HISS + transition-state theory with r2SCAN prefactors predicts that O-vacancy defect in a-In-Ga-Zn-O of metal composition In:Ga:Zn = 4:2:3 (atomic) (168-atom supercell, sample 1) (remark: a learned potential made the glass; not checked against measurements) has a common logarithm of the defect's diffusion coefficient in cm² s⁻¹, charge state +2, 100 °C of -26.2, a common logarithm of the defect's diffusion coefficient in cm² s⁻¹, charge state +2, 200 °C of -20.6, a common logarithm of the defect's diffusion coefficient in cm² s⁻¹, charge state +2, 300 °C of -17.0 and a common logarithm of the defect's diffusion coefficient in cm² s⁻¹, charge state +2, 400 °C of -14.4.
HSE06 + transition-state theory with r2SCAN prefactors predicts that oxygen vacancy in amorphous indium–gallium oxide (In:Ga atomic ratio 1:2) (180-atom supercell, sample 3) (remark: a learned potential made the glass; not checked against measurements) has a common logarithm of the defect's diffusion coefficient in cm² s⁻¹, charge state +2, 100 °C of -14.7, a common logarithm of the defect's diffusion coefficient in cm² s⁻¹, charge state +2, 200 °C of -11.7, a common logarithm of the defect's diffusion coefficient in cm² s⁻¹, charge state +2, 300 °C of -9.9 and a common logarithm of the defect's diffusion coefficient in cm² s⁻¹, charge state +2, 400 °C of -8.7.
HSE06 (relaxed in HSE06) + transition-state theory with r2SCAN prefactors gives H at an interstitial site in low-density amorphous InGaZnO4, ρ = 5.24 g cm⁻³ (168-atom supercell, sample 3) (remark: a learned potential made the glass; the activation energy is too high, to judge by measurements) a common logarithm of the defect's diffusion coefficient in cm² s⁻¹, charge state +1, 100 °C of -18.5, a common logarithm of the defect's diffusion coefficient in cm² s⁻¹, charge state +1, 200 °C of -15.2, a common logarithm of the defect's diffusion coefficient in cm² s⁻¹, charge state +1, 300 °C of -13.0 and a common logarithm of the defect's diffusion coefficient in cm² s⁻¹, charge state +1, 400 °C of -11.4.
HSE06 + transition-state theory with r2SCAN prefactors gives amorphous Ga2O3 with an O vacancy (180-atom supercell, sample 3) (remark: a learned potential made the glass; not checked against measurements) a log₁₀(D / cm² s⁻¹) at 100 °C for E_F = E_CBM, including trapping at q = 0 of -31.3, a log₁₀(D / cm² s⁻¹) at 200 °C for E_F = E_CBM, including trapping at q = 0 of -25.1, a log₁₀(D / cm² s⁻¹) at 300 °C for E_F = E_CBM, including trapping at q = 0 of -21.0 and a log₁₀(D / cm² s⁻¹) at 400 °C for E_F = E_CBM, including trapping at q = 0 of -18.1.
DD-PBE0 + transition-state theory with r2SCAN prefactors gives O-vacancy defect in a-In-Ga-Zn-O of metal composition In:Ga:Zn = 3:1:1 (atomic) (168-atom supercell, sample 4) (remark: a learned potential made the glass; not checked against measurements; the highest saddle's energy is only estimated) a log₁₀(D / cm² s⁻¹) at 100 °C for E_F = E_CBM, including trapping at q = 0 of -18.9, a log₁₀(D / cm² s⁻¹) at 200 °C for E_F = E_CBM, including trapping at q = 0 of -15.0, a log₁₀(D / cm² s⁻¹) at 300 °C for E_F = E_CBM, including trapping at q = 0 of -12.6 and a log₁₀(D / cm² s⁻¹) at 400 °C for E_F = E_CBM, including trapping at q = 0 of -10.9.
HISS + transition-state theory with r2SCAN prefactors predicts that hydrogen interstitial defect in amorphous In-Ga-Zn oxide of metal composition In:Ga:Zn = 2:2:1 (averaged over samples) (remark: a learned potential made the glass; the activation energy is too high, to judge by measurements) has a common logarithm of the defect's diffusion coefficient in cm² s⁻¹, charge state +1, 100 °C of -19.9, a common logarithm of the defect's diffusion coefficient in cm² s⁻¹, charge state +1, 200 °C of -15.9, a common logarithm of the defect's diffusion coefficient in cm² s⁻¹, charge state +1, 300 °C of -13.3 and a common logarithm of the defect's diffusion coefficient in cm² s⁻¹, charge state +1, 400 °C of -11.5.
r2SCAN + transition-state theory gives interstitial H in non-crystalline In-Zn oxide of metal ratio In:Zn = 1:2 (156-atom supercell, sample 1) (remark: a learned potential made the glass; the activation energy is too high, to judge by measurements) a common logarithm of the defect's diffusion coefficient in cm² s⁻¹, charge state +1, 100 °C of -16.6, a common logarithm of the defect's diffusion coefficient in cm² s⁻¹, charge state +1, 200 °C of -13.4, a common logarithm of the defect's diffusion coefficient in cm² s⁻¹, charge state +1, 300 °C of -11.3 and a common logarithm of the defect's diffusion coefficient in cm² s⁻¹, charge state +1, 400 °C of -9.8.
HSE06 + transition-state theory with r2SCAN prefactors gives interstitial H in amorphous In-Ga-Zn oxide (In:Ga:Zn = 1:3:6) (154-atom sample no. 8) (remark: a learned potential made the glass; the activation energy is too high, to judge by measurements) a common logarithm of the defect's diffusion coefficient in cm² s⁻¹, charge state +1, 100 °C of -17.4, a common logarithm of the defect's diffusion coefficient in cm² s⁻¹, charge state +1, 200 °C of -13.9, a common logarithm of the defect's diffusion coefficient in cm² s⁻¹, charge state +1, 300 °C of -11.7 and a common logarithm of the defect's diffusion coefficient in cm² s⁻¹, charge state +1, 400 °C of -10.1.
r2SCAN + transition-state theory predicts that O-vacancy defect in a-In-Ga-Zn-O of metal composition In:Ga:Zn = 5:1:3 (atomic) (168-atom supercell, sample 3) (remark: a learned potential made the glass; not checked against measurements) has a common logarithm of the defect's diffusion coefficient in cm² s⁻¹, charge state +2, 100 °C of -21.7, a common logarithm of the defect's diffusion coefficient in cm² s⁻¹, charge state +2, 200 °C of -17.2, a common logarithm of the defect's diffusion coefficient in cm² s⁻¹, charge state +2, 300 °C of -14.3 and a common logarithm of the defect's diffusion coefficient in cm² s⁻¹, charge state +2, 400 °C of -12.2.
HSE06 + transition-state theory with r2SCAN prefactors predicts that interstitial H in amorphous In-Ga-Zn oxide (In:Ga:Zn = 1:2:1) (171-atom sample no. 2) (remark: a learned potential made the glass; the activation energy is too high, to judge by measurements) has a common logarithm of the defect's diffusion coefficient in cm² s⁻¹, charge state +1, 100 °C of -19.9, a common logarithm of the defect's diffusion coefficient in cm² s⁻¹, charge state +1, 200 °C of -16.0, a common logarithm of the defect's diffusion coefficient in cm² s⁻¹, charge state +1, 300 °C of -13.5 and a common logarithm of the defect's diffusion coefficient in cm² s⁻¹, charge state +1, 400 °C of -11.7.
HSE06 (relaxed in HSE06) + transition-state theory with r2SCAN prefactors gives an O vacancy in amorphous In-Ga oxide (In:Ga = 1:5) (180-atom sample no. 2) (remark: a learned potential made the glass; not checked against measurements) a common logarithm of the defect's diffusion coefficient in cm² s⁻¹, charge state +2, 100 °C of -22.8, a common logarithm of the defect's diffusion coefficient in cm² s⁻¹, charge state +2, 200 °C of -18.4, a common logarithm of the defect's diffusion coefficient in cm² s⁻¹, charge state +2, 300 °C of -15.6 and a common logarithm of the defect's diffusion coefficient in cm² s⁻¹, charge state +2, 400 °C of -13.6.
HSE06 + transition-state theory with r2SCAN prefactors predicts that O-vacancy defect in a-In-Ga-Zn-O of metal composition In:Ga:Zn = 5:1:6 (atomic) (averaged over samples) (remark: a learned potential made the glass; not checked against measurements) has a common logarithm of the defect's diffusion coefficient in cm² s⁻¹, charge state +2, 100 °C of -18.1, a common logarithm of the defect's diffusion coefficient in cm² s⁻¹, charge state +2, 200 °C of -14.6, a common logarithm of the defect's diffusion coefficient in cm² s⁻¹, charge state +2, 300 °C of -12.3 and a common logarithm of the defect's diffusion coefficient in cm² s⁻¹, charge state +2, 400 °C of -10.7.
HSE06 (relaxed in HSE06) + transition-state theory with r2SCAN prefactors predicts that oxygen vacancy in amorphous indium–zinc oxide (In:Zn atomic ratio 1:3) (averaged over samples) (remark: a learned potential made the glass; not checked against measurements) has a log₁₀(D / cm² s⁻¹) at 100 °C for E_F = E_CBM, including trapping at q = 0 of -18.5, a log₁₀(D / cm² s⁻¹) at 200 °C for E_F = E_CBM, including trapping at q = 0 of -14.8, a log₁₀(D / cm² s⁻¹) at 300 °C for E_F = E_CBM, including trapping at q = 0 of -12.5 and a log₁₀(D / cm² s⁻¹) at 400 °C for E_F = E_CBM, including trapping at q = 0 of -10.9.
HISS + transition-state theory with r2SCAN prefactors gives O-vacancy defect in a-In-Ga-Zn-O of metal composition In:Ga:Zn = 3:2:1 (atomic) (174-atom supercell, sample 5) (remark: a learned potential made the glass; not checked against measurements) a common logarithm of the defect's diffusion coefficient in cm² s⁻¹, charge state +2, 100 °C of -19.2, a common logarithm of the defect's diffusion coefficient in cm² s⁻¹, charge state +2, 200 °C of -15.5, a common logarithm of the defect's diffusion coefficient in cm² s⁻¹, charge state +2, 300 °C of -13.0 and a common logarithm of the defect's diffusion coefficient in cm² s⁻¹, charge state +2, 400 °C of -11.3.
DD-PBE0 + transition-state theory with r2SCAN prefactors gives O-vacancy defect in a-In-Ga-Zn-O of metal composition In:Ga:Zn = 1:4:1 (atomic) (174-atom supercell, sample 2) (remark: a learned potential made the glass; not checked against measurements) a log₁₀(D / cm² s⁻¹) at 100 °C for E_F = E_CBM, including trapping at q = 0 of -32.7, a log₁₀(D / cm² s⁻¹) at 200 °C for E_F = E_CBM, including trapping at q = 0 of -25.8, a log₁₀(D / cm² s⁻¹) at 300 °C for E_F = E_CBM, including trapping at q = 0 of -21.5 and a log₁₀(D / cm² s⁻¹) at 400 °C for E_F = E_CBM, including trapping at q = 0 of -18.4.
HISS + transition-state theory with r2SCAN prefactors gives oxygen vacancy in amorphous gallium–zinc oxide (Ga:Zn atomic ratio 2:1) (168-atom supercell, sample 6) (remark: a learned potential made the glass; not checked against measurements; the highest saddle's energy is only estimated) a log₁₀(D / cm² s⁻¹) at 100 °C for E_F = E_CBM, including trapping at q = 0 of -45.7, a log₁₀(D / cm² s⁻¹) at 200 °C for E_F = E_CBM, including trapping at q = 0 of -36.2, a log₁₀(D / cm² s⁻¹) at 300 °C for E_F = E_CBM, including trapping at q = 0 of -30.0 and a log₁₀(D / cm² s⁻¹) at 400 °C for E_F = E_CBM, including trapping at q = 0 of -25.7.
r2SCAN + transition-state theory predicts that oxygen vacancy in amorphous indium–gallium oxide (In:Ga atomic ratio 2:1) (180-atom supercell, sample 2) (remark: a learned potential made the glass; not checked against measurements; the highest saddle's energy is only estimated) has a common logarithm of the defect's diffusion coefficient in cm² s⁻¹, charge state +2, 100 °C of -17.2, a common logarithm of the defect's diffusion coefficient in cm² s⁻¹, charge state +2, 200 °C of -13.8, a common logarithm of the defect's diffusion coefficient in cm² s⁻¹, charge state +2, 300 °C of -11.7 and a common logarithm of the defect's diffusion coefficient in cm² s⁻¹, charge state +2, 400 °C of -10.2.
DD-PBE0 + transition-state theory with r2SCAN prefactors predicts that O-vacancy defect in a-In-Ga-Zn-O of metal composition In:Ga:Zn = 2:1:2 (atomic) (161-atom supercell, sample 4) (remark: a learned potential made the glass; not checked against measurements; corrected for the glass's own relaxation) has a common logarithm of the defect's diffusion coefficient in cm² s⁻¹, charge state +2, 100 °C of -21.3, a common logarithm of the defect's diffusion coefficient in cm² s⁻¹, charge state +2, 200 °C of -17.0, a common logarithm of the defect's diffusion coefficient in cm² s⁻¹, charge state +2, 300 °C of -14.3 and a common logarithm of the defect's diffusion coefficient in cm² s⁻¹, charge state +2, 400 °C of -12.4.
HSE06 (relaxed in HSE06) + transition-state theory with r2SCAN prefactors gives hydrogen interstitial defect in amorphous In-Ga-Zn oxide of metal composition In:Ga:Zn = 2:1:1 (171-atom supercell, sample 4) (remark: a learned potential made the glass; the activation energy is too high, to judge by measurements) a common logarithm of the defect's diffusion coefficient in cm² s⁻¹, charge state +1, 100 °C of -16.2, a common logarithm of the defect's diffusion coefficient in cm² s⁻¹, charge state +1, 200 °C of -13.4, a common logarithm of the defect's diffusion coefficient in cm² s⁻¹, charge state +1, 300 °C of -11.6 and a common logarithm of the defect's diffusion coefficient in cm² s⁻¹, charge state +1, 400 °C of -10.3.
HSE06 (relaxed in HSE06) + transition-state theory with r2SCAN prefactors gives interstitial H in non-crystalline In-Zn oxide of metal ratio In:Zn = 2:1 (168-atom supercell, sample 3) (remark: a learned potential made the glass; the activation energy is too high, to judge by measurements; the highest saddle's energy is only estimated) a common logarithm of the defect's diffusion coefficient in cm² s⁻¹, charge state +1, 100 °C of -24.0, a common logarithm of the defect's diffusion coefficient in cm² s⁻¹, charge state +1, 200 °C of -19.4, a common logarithm of the defect's diffusion coefficient in cm² s⁻¹, charge state +1, 300 °C of -16.4 and a common logarithm of the defect's diffusion coefficient in cm² s⁻¹, charge state +1, 400 °C of -14.2.
HISS + transition-state theory with r2SCAN prefactors gives an O vacancy in amorphous In-Ga oxide (In:Ga = 1:1) (180-atom sample no. 2) (remark: a learned potential made the glass; not checked against measurements; corrected for the glass's own relaxation) a common logarithm of the defect's diffusion coefficient in cm² s⁻¹, charge state +2, 100 °C of -19.8, a common logarithm of the defect's diffusion coefficient in cm² s⁻¹, charge state +2, 200 °C of -15.8, a common logarithm of the defect's diffusion coefficient in cm² s⁻¹, charge state +2, 300 °C of -13.2 and a common logarithm of the defect's diffusion coefficient in cm² s⁻¹, charge state +2, 400 °C of -11.4.
HSE06 (relaxed in HSE06) + transition-state theory with r2SCAN prefactors predicts that O-vacancy defect in a-In-Ga-Zn-O of metal composition In:Ga:Zn = 1:3:2 (atomic) (168-atom supercell, sample 8) (remark: a learned potential made the glass; not checked against measurements) has a common logarithm of the defect's diffusion coefficient in cm² s⁻¹, charge state +2, 100 °C of -22.2, a common logarithm of the defect's diffusion coefficient in cm² s⁻¹, charge state +2, 200 °C of -17.7, a common logarithm of the defect's diffusion coefficient in cm² s⁻¹, charge state +2, 300 °C of -14.8 and a common logarithm of the defect's diffusion coefficient in cm² s⁻¹, charge state +2, 400 °C of -12.9.
r2SCAN + transition-state theory predicts that interstitial H in non-crystalline In-Sn oxide of metal ratio In:Sn = 9:1 (153-atom supercell, sample 5) (remark: a learned potential made the glass; the activation energy is too high, to judge by measurements) has a common logarithm of the defect's diffusion coefficient in cm² s⁻¹, charge state +1, 100 °C of -18.0, a common logarithm of the defect's diffusion coefficient in cm² s⁻¹, charge state +1, 200 °C of -14.7, a common logarithm of the defect's diffusion coefficient in cm² s⁻¹, charge state +1, 300 °C of -12.6 and a common logarithm of the defect's diffusion coefficient in cm² s⁻¹, charge state +1, 400 °C of -11.1.
HISS + transition-state theory with r2SCAN prefactors gives oxygen vacancy in amorphous indium–gallium oxide (In:Ga atomic ratio 3:1) (180-atom supercell, sample 4) (remark: a learned potential made the glass; not checked against measurements; the highest saddle's energy is only estimated; corrected for the glass's own relaxation; a lower path may be missing) a common logarithm of the defect's diffusion coefficient in cm² s⁻¹, charge state +2, 100 °C of -19.1, a common logarithm of the defect's diffusion coefficient in cm² s⁻¹, charge state +2, 200 °C of -15.3, a common logarithm of the defect's diffusion coefficient in cm² s⁻¹, charge state +2, 300 °C of -12.9 and a common logarithm of the defect's diffusion coefficient in cm² s⁻¹, charge state +2, 400 °C of -11.1.